At the G0W0 from r2SCAN level, ZrGeSi (No. 63) shows a G0W0 electron lifetime at 2 eV of 13.6 fs, an inelastic mean free path (IMFP) of 2 eV electrons from G₀W₀ of 7.9 nm, an inelastic mean free path (IMFP) of 5 eV electrons from G₀W₀ of 1.2 nm, a quasihole lifetime at 2 eV from one-shot GW of 16.7 fs and an inelastic mean free path (IMFP) of 2 eV holes from G₀W₀ of 7.9 nm.